crystal; space group; system; theory; WF [eV]
PtPd3Bi8; R-3; (0001)-oriented surface, 7.8 Å film; HISS; 4.27